First-principles data

Cu2MgSiSe2S2 in Fmm2 by HSE06 => calculated band gap Eg 2.4 eV
VRh2Ir8 in C2/m by r²SCAN => interband ε2 at 0.5 eV 231, interband ε2 at 0.75 eV 134, interband ε2 at 1 eV 87, interband ε2 at 1.25 eV 66, interband ε2 at 1.5 eV 54, interband ε2 at 2 eV 39
ScHf2Pd2 in P4/mbm by r²SCAN => Fermi-level DOS including spin-orbit effects 0.85 per eV per atom
C5H5BF3NO in P-1 by r2SCAN+rVV10 => O 2p electron count per atom (filled states) 4.6, occupied O 2p band centre relative to the VBM -5.03 eV, N 2p electron count per atom (filled states) 3.6, occupied N 2p band centre relative to the VBM -6.04 eV, F 2p electron count per atom (filled states) 5.6, occupied F 2p band centre relative to the VBM -4.48 eV
Mg5Zr in P4/mmm by r²SCAN => principal EFG component Vzz at the Zr site 5.34 ×10²¹ V/m², EFG asymmetry parameter η at the Zr site 0.00, Zr quadrupolar coupling magnitude 22.7 MHz, highest Zr NQR frequency 6.82 MHz
V3Mn2Co in P4/mmm by r²SCAN => ΔEf -0.1 eV atom⁻¹
LaPd2SbAs in P4/nmm by r²SCAN => density of states at the Fermi energy 0.32 per eV per atom
La2AgSn in Fm-3m by r²SCAN => CIE L* 77, a* -1, b* value -2, metric chroma C*ab 2
Ti3Mn4Ge4 in Immm by r²SCAN => Ti 3d partial density of states at the Fermi level per eV per Ti atom 0.77, Mn 3d partial density of states at the Fermi level per eV per Mn atom 0.64, Ge 4s partial density of states at the Fermi level per eV per Ge atom 0.010, Ge 4p partial density of states at the Fermi level per eV per Ge atom 0.19
AgBiSF2 in Cmcm by HSE06 => calculated minimum direct band gap 3.71 eV, bandgap calculated with spin–orbit coupling (SOC) 2.86 eV, calculated lowest direct bandgap including spin-orbit interaction 3.37 eV
Zr2FeRu in Fm-3m by r²SCAN => shear modulus G 65.9 GPa, Young's modulus E 174 GPa, Poisson ratio 0.32, density 8.37 g cm⁻³, bulk modulus under hydrostatic loading 161 GPa, universal elastic anisotropy (AU) 0.33
ScPd4Ga in C2/m by r²SCAN => average volume per atom 15 A^3/atom
CoAlSi in P2_1/m by r²SCAN => Co 3d electron count per atom (filled states) 8.1, barycentre of the filled part of the Co 3d band referenced to the Fermi energy -2.36 eV, Al 3p electron count per atom (filled states) 2.1, barycentre of the filled part of the Al 3p band referenced to the Fermi energy -4.28 eV, Si 3p electron count per atom (filled states) 2.8, barycentre of the filled part of the Si 3p band referenced to the Fermi energy -4.73 eV
PdPtGe4 in Pnc2 by r²SCAN => density of states at the Fermi energy 0.25 per eV per atom
Al2S3 (aluminum sulfide) in I4_1/amd by r²SCAN => Al 3p electron count per atom (filled states) 1.6, S 3p electron count per atom (filled states) 4.7, occupied S 3p band centre relative to the VBM -2.88 eV
YPt2Si in Cmcm by r²SCAN => single-crystal elastic constant C11 224 GPa, single-crystal elastic constant C12 135 GPa, single-crystal elastic constant C13 138 GPa, single-crystal elastic constant C22 241 GPa, single-crystal elastic constant C23 71.8 GPa, single-crystal elastic constant C33 358 GPa
Ba2MgZn3Al4 in P-4m2 by r²SCAN (remark: metallic, and in good metals electrons carry most of the heat) => K/μ 1.42, longitudinal wave velocity 4.70 km/s, shear wave velocity 2.83 km/s, mean acoustic wave velocity 3.13 km/s, TD 326 K, minimum lattice thermal conductivity 0.70 W m⁻¹ K⁻¹
YTiBO5 in C2/c by r²SCAN => electron effective mass m* 1.70 m_0
La2MnN3 in Immm by r²SCAN => mean combined spin moment of each Mn atom and the polarization it induces 3.79 μ_B
Ta2Nb in P-3m1 by r²SCAN => shear modulus G 57.7 GPa, Young's modulus E 157 GPa, Poisson ratio 0.36, density 14 g cm⁻³, bulk modulus under hydrostatic loading 194 GPa, universal elastic anisotropy (AU) 0.00
C12H8Cl4N2 in C2/c by r2SCAN+rVV10 => average partial charge on carbon by Bader partitioning 0.12 e, average partial charge on hydrogen by Bader partitioning 0.26 e, average partial charge on nitrogen by Bader partitioning -1.24 e, average partial charge on chlorine by Bader partitioning -0.26 e
FrTl2NbS4 in I-42m by HSE06 => calculated band gap Eg 3.2 eV
Cu4ZnFeGe2S8 in Amm2 by r²SCAN => average partial charge on copper by Bader partitioning 0.55 e, average partial charge on zinc by Bader partitioning 0.96 e, average partial charge on iron by Bader partitioning 1.05 e, average partial charge on germanium by Bader partitioning 1.34 e, average partial charge on sulfur by Bader partitioning -0.86 e
C12H10F13IN2S in P-1 by r2SCAN+rVV10 => S 3p electron count per atom (filled states) 3.9, occupied S 3p band centre relative to the VBM -3.40 eV, I 5p electron count per atom (filled states) 5.7, occupied I 5p band centre relative to the VBM -0.22 eV, F 2p electron count per atom (filled states) 5.1, occupied F 2p band centre relative to the VBM -6.96 eV